r²SCAN+rVV10 shifted to the HSE06 gap run on SrSn4Se5 (space group Immm) finished: static refractive index n(0) = 4.64, high-frequency dielectric constant ε∞ = 21.5, real part of the complex refractive index at 589 nm = 4.96, Δn(λ → ∞) = 0.896, optical anisotropy Δn (589 nm) = 0.615, energy at which direct absorption first reaches 1 per micrometre = 0.57 eV
r²SCAN+rVV10 shifted to the HSE06 gap run on Fr2NaHoBr6 (space group Fm-3m) (remark: 4f levels left out) finished: static refractive index n(0) = 1.78, high-frequency dielectric constant ε∞ = 3.18, real part of the complex refractive index at 589 nm = 1.82, Abbe number Vd = 34, energy at which direct absorption first reaches 1 per micrometre = 5.75 eV, computed optical absorption onset relative to Eg = 0.17 eV
r²SCAN+rVV10 shifted to the HSE06 gap run on NaGaCl4 (space group P212121) finished: static refractive index n(0) = 1.69, high-frequency dielectric constant ε∞ = 2.86, real part of the complex refractive index at 589 nm = 1.71, Δn(λ → ∞) = 0.013, optical anisotropy Δn (589 nm) = 0.014, Abbe number Vd = 44
r²SCAN+rVV10 shifted to the HSE06 gap run on Ra2PoSe2 (space group I4/mmm) finished: static refractive index n(0) = 2.59, high-frequency dielectric constant ε∞ = 6.70, real part of the complex refractive index at 589 nm = 2.89, Δn(λ → ∞) = 0.677, optical anisotropy Δn (589 nm) = 0.994, energy at which direct absorption first reaches 1 per micrometre = 2.45 eV
r²SCAN shifted to the HSE06 gap run on Tl2SnO3 (space group Pnma) finished: static refractive index n(0) = 2.53, high-frequency dielectric constant ε∞ = 6.42, real part of the complex refractive index at 589 nm = 3.00, Δn(λ → ∞) = 0.307, optical anisotropy Δn (589 nm) = 0.926, energy at which direct absorption first reaches 1 per micrometre = 2.16 eV
r²SCAN+rVV10 shifted to the HSE06 gap run on ZnIn2Te3Se (space group P1) finished: static refractive index n(0) = 2.87, high-frequency dielectric constant ε∞ = 8.25, real part of the complex refractive index at 589 nm = 3.37, Δn(λ → ∞) = 0.108, optical anisotropy Δn (589 nm) = 0.178, energy at which direct absorption first reaches 1 per micrometre = 1.72 eV
r²SCAN shifted to the HSE06 gap run on TiGe2O6 (space group C2/c) finished: static refractive index n(0) = 1.86, high-frequency dielectric constant ε∞ = 3.47, real part of the complex refractive index at 589 nm = 1.90, Δn(λ → ∞) = 0.107, optical anisotropy Δn (589 nm) = 0.119, Abbe number Vd = 32
r²SCAN shifted to the HSE06 gap with spin–orbit coupling run on K8Sb2Po (space group Immm) finished: static refractive index n(0) = 2.43, high-frequency dielectric constant ε∞ = 5.90, real part of the complex refractive index at 589 nm = 2.85, Δn(λ → ∞) = 0.039, optical anisotropy Δn (589 nm) = 0.085, energy at which direct absorption first reaches 1 per micrometre = 1.09 eV